DFT results

Formula, Case, Theory, Remark, Arrhenius activation energy for molecular desorption (250 °C) [eV], log10 of the molecular desorption rate constant in s⁻¹ at 150 °C, log10 of the molecular desorption rate constant in s⁻¹ at 250 °C, log10 of the molecular desorption rate constant in s⁻¹ at 350 °C, log10 of the molecular desorption rate constant in s⁻¹ at 450 °C
"SiOCH, modeled as methylated amorphous SiO2 with 2.8 Si-CH3 and 1.4 OH per nm²", "H2 adsorbed on a full inhibitor layer of CF3COOH (bound by CF3COOH + OH* → C2O2F3* + H2O; 0.7 per nm²), in-plane cell area 1.45 nm²", transition-state theory on rev-vdW-DF2//r²SCAN+rVV10, r2SCAN+rVV10 missed its lab check on layers' densities and losses; one patch of a glass that a learned potential made; the slab may have a lower form, 0.01, 11.9, 11.9, 11.9, 11.9